DFT results

## elemental silicon in Fd3̄m, Hf_Si at the 60° perfect dislocation, Burgers vector 1/2⟨110⟩, line along ⟨110⟩, glide plane (111), core structure: glide set, with a 5/7 ring and its core atoms paired along the line, one defect per 15.4 Å of line
r2SCAN results
distance between Hf and its closest neighboring atom at the core, charge 0: 2.56 Å
q_Löwdin(Hf) at the dislocation core, defect charge q = 0: 0.42 e
distance r from the core center, most stable site, charge state 0: 1.5 Å
excess Voronoi volume, in the undecorated dislocation core, of the lowest-energy site for defect charge 0: 2.6 %

## gold in Fm3̄m, Au-site Hf impurity at the edge dislocation (b = 1/2⟨110⟩), Burgers vector 1/2⟨110⟩, line along ⟨112⟩, glide plane (111), one defect per 10.0 Å of line
PBEsol results
distance between Hf and its closest neighboring atom in the bulk: 2.87 Å
Löwdin charge of Hf in the bulk: -0.18 e